DFT results

[DFT-r2SCAN] O interstitial defect in the vicinity of the monoclinic HfO2(001)/a-SiO2 interface, 5.1 Å into the monoclinic HfO2 from interface 2, bonded to 3 Hf + 1 O at charge +2, bonded to 3 Hf at charge -2 (remark: one site in one model; the defect moves or rebonds away from this site; the same calculation in HSE06 missed its lab check): height of the 0/-2 charge-state transition level above the valence band maximum of monoclinic HfO2 = 1.02 eV